formula  system  method  remark  isotropic component of the aluminum-27 hyperfine interaction [MHz]  b(²⁷Al) = (A∥ − A_iso)/2 [MHz]
wurtzite AlN  complex of a Mg-on-Al substitution and an Y-on-Al substitution (Mg(Al)–Y(Al)), charge +1, spin 1, about C1 symmetry, nucleus: Al with 4 N at 1.86 to 1.94 Å, 4.69 Å from the atom with the most spin  PBEsol on HSE06 geometries  the isotropic part lacks core polarization  -8.18  0.73
α-Al2O3  complex of a Hf-on-Al substitution and an Y-on-Al substitution (Hf(Al)–Y(Al)), charge 0, spin 1/2, about C3 symmetry, nucleus: Al with 6 O at 1.82 to 1.99 Å, 2.9 Å from the atom with the most spin, mean of 3 alike  r2SCAN on HSE06 geometries  the isotropic part lacks core polarization  6.81  0.42